1. reactant complex of the gas-phase protolysis Ni(tmeda)Cl2 + N2H4 → Ni(NH2NH)(tmeda)Cl + HCl, triplet; tmeda: tetramethylethylenediamine: ωB97X-V H-Cl distance (bond that the reaction forms) 2.42 Å, H-Cl Mayer bond order (bond that the reaction forms) 0.08
2. encounter complex in the gas-phase protolytic reaction of WO2Cl2 with CH3OH yielding WO2(CH3O)Cl and HCl, S = 0: ωB97X-D3(BJ) H-Cl distance (bond that the reaction forms) 2.57 Å, H-Cl Mayer bond order (bond that the reaction forms) 0.02
3. AlCl3 + HCOOH → Al(HCOO)Cl2 + HCl TS (protolysis, gas phase), S = 0 pathway: ωB97X-D3(BJ) H-Cl distance (forming bond) 1.29 Å, H-Cl Mayer bond order (forming bond) 0.93
4. the transition state of the gas-phase reaction HCl + cyclo[OSiH2OSiH2] → HOSiH2OSiH2Cl, singlet path; second reactant: a molecular model of a siloxane ring of two Si; surface modeled: silica: ωB97X-D3(BJ) H-Cl distance (breaking bond) 1.66 Å, H-Cl Mayer bond order (breaking bond) 0.44, Si-O distance (breaking bond) 1.77 Å, Si-O Mayer bond order (breaking bond) 0.80, H-O distance (forming bond) 1.12 Å, H-O Mayer bond order (forming bond) 0.53